Computed values

r²SCAN+rVV10 predicts that an unsupported w-AlN(0001) film (P6_3mc, 7 cation layers) (2×2 slab, 3 OH⁻ on the positive face and 3 H⁺ on the negative face, 1 Ga on the Al sublattice per 33 Å² cell, in the outermost cation layer next to the OH⁻-covered face) (remark: not checked against measurements) has a solution energy (taking up wurtzite GaN and giving off wurtzite AlN) of 0.067 eV per Ga.

r²SCAN+rVV10 gives a freestanding anatase-phase (I41/amd) TiO<sub>2</sub> nanosheet with (101) faces and 6 cation layers (2×1 cell, bare faces, 2 gallium in place of titanium and 1 oxygen vacancy per 39 Å² cell, dopants in the first cation layer from the surface) (remark: not checked against measurements) a solution energy (taking up β-Ga2O3 and giving off rutile TiO2) of 0.618 eV per Ga and a change on doping in the vacuum-level step (face near the dopants minus far face) of -0.45 eV.

r²SCAN on r²SCAN+rVV10 geometries gives a freestanding Hf<sub>0.5</sub>Zr<sub>0.5</sub>O<sub>2</sub> membrane with (001) faces and 6 cation layers, derived from the monoclinic P21/c polymorph (Hf and Zr on alternating planes, 2×1 lateral cell, bare faces, 2 Ga_Hf + 1 V_O in each 53 Å² cell, dopants at the film centre) (remark: not checked against measurements; the doped film is only metastable) a solution energy (taking up β-Ga2O3 and giving off monoclinic HfO2) of 0.829 eV per Ga.